{"compound": "α-quartz SiO2(0001) with 9.7 geminal silanols per nm²", "system": "Hf atom (bonded to 4 I, and to O of the surface) of intact adsorbed HfI4, coverage 0.70 per nm²", "method": "r²SCAN ΔSCF on r²SCAN+rVV10 geometries", "remark": "its lab check passed, but had no case like this; its calibration, in a metal, may not carry over; less sure for a transition metal in a compound", "BE(Hf 4f7/2) relative to E_vac of the surface prior to adsorption (single-line experimental calibration) [eV]": 22.60}
{"compound": "the 180° domain wall on (10-10) in R3c LiTaO3", "system": "the X wall, at -2% biaxial strain across the polar axis", "method": "r²SCAN+rVV10", "mean bond length dav of Li away from the domain wall [angstrom]": 2.101, "mean bond length dav of Ta away from the domain wall [angstrom]": 1.984, "mean bond length of Li at the wall [angstrom]": 2.117, "mean bond length of Ta at the wall [angstrom]": 1.978, "average Li bond length in the activated state for wall propagation [angstrom]": 2.102, "average Ta bond length in the activated state for wall propagation [angstrom]": 1.977}
{"compound": "aqueous reaction Si(CH3)3(NHSi(NH2)3) + H3PO4 → Si(CH3)3(NH2) + Si(NH2)3(OP(O)(OH)2)", "system": "undissociated solutes at 1 mol L⁻¹ in pure water, no explicit solvent molecules", "method": "PBE0-D3(BJ)/SMD//B3LYP-D4", "remark": "checked against only a few measurements", "Gibbs free energy of reaction at 25 °C [kJ/mol]": -78.4}
{"compound": "non-crystalline HfO2 with 6.7 surface OH groups per square nanometer", "system": "bis(ethylcyclopentadienyl)ruthenium adsorbed on a full inhibitor layer of acetylacetone (enol) (bound by Hacac + OH* → C5H7O2* + H2O; 3.3 per nm²), less one molecule per cell,, surface cell area 1.19 nm²", "method": "r²SCAN+rVV10", "remark": "crowded by its periodic images; one patch of a glass that a learned potential made", "shortest distance from the molecule's Ru to an inhibitor's H [angstrom]": 3.16, "vertical position of the precursor's Ru atom relative to the topmost non-hydrogen atom of the unperturbed layer, positive above [angstrom]": 1.4, "Bader net charge of the adsorbate [e]": 0.02}
{"compound": "interstitial H at the metastable form of the coincidence interface of Al-terminated θ-CuAl2(001) with N-terminated WC-type TaN(0001)", "system": "area per solute 1.08 nm², supercell with 3:15 surface cells, rotation angle 15°, in-plane strains in TaN of 0.1% and -3.7%", "method": "r²SCAN", "remark": "not checked against measurements; an idealized interface, with no sites tried inside the TaN; the clean interface may be only metastable; a lower structure may exist; the fracture surfaces are metastable; the conductor would break within itself first", "free-surface segregation energy from an interstitial site in bulk CuAl2 (negative if bound), solute on the TaN fracture surface [eV]": -1.63}
{"compound": "Si(100)-(2×1), with one Cl on each dimer atom", "system": "etch step (*Si)2(*SiCl)SiCl + H2O(g) → (*Si)2(*SiCl)Si(OH) + HCl(g) (H2O replacing Cl), 1.18 nm² cell", "method": "r²SCAN+rVV10", "remark": "this method missed its lab check on barriers", "activation energy from the adsorbed state [eV]": 0.84, "transition-state energy relative to the separated reactants [eV]": 0.45, "reverse barrier from the adsorbed products [eV]": 0.34, "overall energy barrier (largest increase from any state to a subsequent one, including desorption) [eV]": 0.84}
{"compound": "In-Ga-Zn oxide (amorphous, 3:1:2 metal atomic ratio)", "system": "In atom (neighbours O at 2.07, 2.09, 2.11, 2.18 and 2.21 Å; nearest metal In at 3.17 Å; 2.94 Å from the defect) at interstitial H (charge +1; as a hydroxyl; nearest metals Zn at 2.2 Å, Ga at 2.5 Å, In at 2.6 Å, In at 2.9 Å and In at 2.9 Å)", "method": "r²SCAN", "remark": "not checked against measurements; a learned potential made the glass; without the cell's charged background, about 0.2 eV higher per unit of positive charge; with the core hole its sign may differ", "In 1s BE shift (initial state only) vs. mean In BE of the defect-free film [eV]": 0.00, "initial-state indium 1s core-electron binding energy minus that of the same atom without the defect [eV]": 0.35}
{"compound": "otherwise H-covered Si0.75Ge0.25(001)-2×1", "system": "reaction SiHCl3(g) → SiHCl2* + Cl* (dissociative adsorption) at the two atoms of one dimer (bare Si and bare Si), 2.41 nm² cell", "method": "transition-state theory on HSE06-D3(BJ)//r²SCAN+rVV10", "remark": "r2SCAN+rVV10 missed its lab check on barriers; one random arrangement of the alloy", "log10(k/s⁻¹) from the adsorbed state at 800 °C": 11.1, "log10(k/s⁻¹) from the adsorbed state at 1000 °C": 11.2}
{"compound": "bare (0001)-oriented β-Si3N4 surface", "system": "Cl atom (bonded to Al, and to Si of the surface; one of 2 alike) of intact adsorbed AlCl3, surface coverage 0.67 nm⁻²", "method": "HSE06 ΔSCF on r²SCAN+rVV10 geometries", "remark": "not checked against measurements; the surface is metastable, as it has a lower form; at best metastable, as a reacted form is lower", "Cl 2p3/2 binding energy shift relative to Cl bonded to Al in gas-phase AlCl3 [eV]": -0.04}
{"compound": "non-crystalline Al2O3 with 7.2 surface OH groups per square nanometer", "system": "dicarbonyl(cyclopentadienyl)(ethyl)ruthenium adsorbed, lateral cell area 1.11 nm², under 10 Pa of gas", "method": "transition-state theory on HSE06-D3(BJ)//r²SCAN+rVV10", "remark": "not checked against measurements; includes a surface proton's move; one patch of a glass that a learned potential made; the slab has a lower form", "log10 of the equilibrium fractional coverage by the intact molecule at 250 °C, ignoring reactions": -5.5}
{"compound": "In-Ga-Zn oxide (amorphous, 1:3:2 metal atomic ratio)", "system": "Ga atom (with a share of the trapped electrons; neighbours O at 1.82, 1.86 and 1.90 Å; nearest metal In at 2.60 Å; 3.54 Å from the defect) at an O vacancy holding one H (charge -1; as H on metal; the missing O was bonded to 1 In, 1 Ga and 1 Zn; nearest metals Zn at 1.8 Å, In at 2.3 Å, Ga at 2.8 Å, Zn at 3.2 Å and Ga at 3.5 Å)", "method": "LAK ΔSCF on r²SCAN geometries", "remark": "not checked against measurements; a learned potential made the glass; metals trap two of the electrons, and in HSE06 such forms are almost never as stable as charge +1; includes a lasting rearrangement of the glass; without the cell's charged background, about 0.2 eV higher per unit of positive charge", "Ga 2p core-level shift (CLS) from the mean Ga binding energy in the pristine film [eV]": -0.47}
{"compound": "Be-doped wurtzite ZnO with Be on 25% of cation sites", "system": "(0001) film, in-plane biaxial strain +3%, a single quasi-random Zn36Be12O48 configuration", "method": "GGA-PBEsol", "remark": "not checked against measurements", "static k value perpendicular to the c-axis at fixed strain": 10.44, "static k value along c at fixed strain": 11.06}
{"compound": "gaseous TiF3", "system": "10 Pa partial pressure, N2 buffer gas at 100 Pa", "method": "unimolecular rate theory on CCSD(T)//PBE0-D3(BJ)", "remark": "the same calculation in ωB97M-V missed its lab check on main-group rates", "upper bound on the total one-step unimolecular decomposition rate constant, as log10(k/s⁻¹), at 100 °C": -72.3, "upper bound on the total one-step unimolecular decomposition rate constant, as log10(k/s⁻¹), at 200 °C": -54.1, "upper bound on the total one-step unimolecular decomposition rate constant, as log10(k/s⁻¹), at 300 °C": -42.4, "upper bound on the total one-step unimolecular decomposition rate constant, as log10(k/s⁻¹), at 400 °C": -34.2}
{"compound": "reaction AlH2(Me-amd)* → AlH(Me-amd)* + H* on Al-terminated RuAl(100)", "system": "Me-amd: N,N'-dimethylacetamidinate", "method": "harmonic transition-state theory on rev-vdW-DF2", "remark": "this method missed its lab check on barriers", "log10 of the forward rate constant in s⁻¹ at 200 °C": 1.9, "log10 of the forward rate constant in s⁻¹ at 300 °C": 3.9, "log10 of the forward rate constant in s⁻¹ at 400 °C": 5.3, "base-10 logarithm of the per-site reverse rate constant in s⁻¹ at 300 °C and unit coverages": 8.6, "log10 of the reactive uptake coefficient per gas-surface collision at T = 300 °C": 0.0}
{"compound": "In-Ga-O in the amorphous phase (In:Ga at. ratio 2:1)", "system": "108 O atoms, quenched, defect-free, sample ID 2", "method": "r²SCAN with semicore states", "remark": "such values missed their lab check; a learned potential made the glass", "avg. ¹⁷O QCC magnitude (C_Q, all sites) [MHz]": 3.39, "mean oxygen-17 quadrupolar coupling magnitude C_Q for the 45 atoms with 3 metal nearest neighbours [MHz]": 4.65, "mean oxygen-17 quadrupolar coupling magnitude C_Q for the 61 atoms with 4 metal nearest neighbours [MHz]": 2.52}
{"compound": "zinc monoxide", "system": "Ga_Zn–Vac_Zn, charge +1, spin 1, about Cs symmetry, nucleus: Zn with 4 O at 1.93 to 2.01 Å, 2.01 Å from the atom with the most spin, mean of 2 alike", "method": "r²SCAN on HSE06 geometries", "⁶⁷Zn electric quadrupole coupling e²qQ/h [MHz]": 11.4, "Voronoi spin population of the atom [electrons]": 0.016}
{"compound": "bare (110) face of NiAl", "system": "surface Al atom (bonded to 6 Ni and 2 Al, and to Cl of the adsorbate; 0.2 Å above the adsorbate-free surface's top heavy atom; one of 2 alike) beside intact adsorbed AlMeCl2, surface coverage 1.08 nm⁻²", "method": "PBEsol ΔSCF on r²SCAN+rVV10 geometries", "remark": "its lab check passed, but had no case like this", "Al 2p3/2 CLS relative to the substrate component [eV]": 0.45}
{"compound": "gallium monophosphide", "system": "As_Ga, electrically neutral, 1x10^20 defects/cc", "method": "r²SCAN + T-matrix and Boltzmann transport", "remark": "this method missed its lab check", "average inverse relaxation time for phonon-defect scattering at 0.5 THz [ns⁻¹]": 0.24, "average inverse relaxation time for phonon-defect scattering at 1 THz [ns⁻¹]": 5.6, "average inverse relaxation time for phonon-defect scattering at 1.5 THz [ns⁻¹]": 71, "average inverse relaxation time for phonon-defect scattering at 2 THz [ns⁻¹]": 290, "average inverse relaxation time for phonon-defect scattering at 3 THz [ns⁻¹]": 73}
{"compound": "conversion of adsorbed CH3C(CH2)CHC(CH3)CH2O and adsorbed oxygen into adsorbed CH3C(CH)CHC(CH3)CH2O and adsorbed OH on Ru(0001)", "method": "rev-vdW-DF2", "r(C···H) of the scissile bond in the transition structure [angstrom]": 1.47, "r(H···O) of the newly forming bond in the transition structure [angstrom]": 1.28, "imaginary frequency of the transition state (magnitude, rigid slab) [cm^-1]": 1570, "q_Bader(ads) at the TS [e]": -1.67, "ZPE difference between transition state and initial state [eV]": -0.15}
{"compound": "InGaZnO4", "space_group": "P2/m", "system": "Al on Ga's site, Ga and Zn ordered in rows, charge 0, atom: Zn with 5 O at 1.97 to 2.38 Å, 3.2 Å from the defect", "method": "r²SCAN", "net Bader charge on Zn in the ground state [e]": 1.33, "shift in the QTAIM atomic charge of Zn from its value in the defect-free crystal [e]": 0.00}
{"compound": "bare (10-10) face of AlN", "system": "Si atom (in C3H9Si; bonded to 3 C, and to N of the surface) of reacted SiMe3Cl (split into C3H9Si (on Al and N) and Cl (on Al)), surface coverage 1.08 nm⁻²", "method": "r²SCAN ΔSCF on r²SCAN+rVV10 geometries", "remark": "not checked against measurements; other products may be lower", "Si 2p3/2 binding energy shift relative to Si bonded to 3 C and one Cl in gas-phase SiMe3Cl [eV]": -1.07, "initial-state part of the Si 2p3/2 shift (relative to Si bonded to 3 C and Cl in gaseous SiMe3Cl) [eV]": 0.22, "final-state (screening) part of the Si 2p3/2 shift (relative to Si bonded to 3 C and Cl in gaseous SiMe3Cl) [eV]": -1.29}
{"compound": "amorphous SiOCN (hydrogen content 11 at.%, cell composition Si40O40N18C10H14)", "system": "reaction Si-N + HF → Si-F + H-N of one molecule with one Si-N bond, one representative scissile bond of 1.72 Å making angles of 122° and 127° at N, first shells: 2 O and 2 N around the attacked Si, 3 Si around the leaving N", "method": "transition-state theory on r²SCAN+rVV10", "remark": "not checked against measurements; the glass is a bond-switching model; the attacked bond doesn't fully break; no tunnelling or back reaction", "common logarithm of the preexponential factor A in s⁻¹ (T = 25 °C, zero-point contribution included)": 13.6, "intrinsic rate constant at 400 °C with the molecule in place at the bond (log10 of the value in s⁻¹)": 2.7, "log₁₀ k_eff (effective rate per bond in s⁻¹, equilibrium with 1 bar gas, 400 °C)": -1.1, "common logarithm of the preexponential factor A in s⁻¹ (T = 400 °C, zero-point contribution included)": 12.9, "intrinsic rate constant at 900 °C with the molecule in place at the bond (log10 of the value in s⁻¹)": 6.8, "log₁₀ k_eff (effective rate per bond in s⁻¹, equilibrium with 1 bar gas, 900 °C)": 1.8}
{"compound": "Li2In", "space_group": "No. 63", "system": "r2SCAN-relaxed structure, c < a < b", "method": "PBEsol + Boltzmann transport with a constant relaxation time", "remark": "the same calculation in r2SCAN missed its lab check on Hall coefficients for a constant mean free path", "ordinary Hall effect (OHE) coefficient in a weak a-axis magnetic field at 295 K (negative for electrons) [×10⁻¹⁰ m³/C]": 1.93, "normal Hall coefficient at 295 K (low field along b, negative for n-type conduction) [×10⁻¹⁰ m³/C]": 0.771, "weak-field ordinary Hall constant at 295 K for a c-axis field (positive if hole-like) [×10⁻¹⁰ m³/C]": 1.77, "orientationally averaged weak-field ordinary Hall coefficient at 295 K [×10⁻¹⁰ m³/C]": 1.49}
{"compound": "native cobalt oxide, modelled as wurtzite CoO(0001) with 5.7 bridging OH/nm²", "system": "reaction O-H* + Hf(NMe2)4 → O-Hf(NMe2)3* + HNMe2 (Hf(NMe2)4 = tetrakis(dimethylamido)hafnium) at a full inhibitor layer of acetic acid (bound by AcOH + OH* → C2H3O2* + H2O; 5.7 per nm²), less one molecule per cell,, lateral cell area 1.40 nm², under 10 Pa of gas", "method": "transition-state theory on HSE06-D3(BJ)//r²SCAN+rVV10", "remark": "not checked against measurements; with estimated vibrations", "Arrhenius Ea of the reaction from the adsorbed state at 250 °C [eV]": 1.60, "log k (base 10, k in s⁻¹) for the surface reaction from the adsorbed state at 250 °C": -7.4, "base-10 logarithm of the reverse rate coefficient in s⁻¹ at 250 °C": 5.6, "log10 of the reaction probability per impingement at T = 250 °C": -19.6}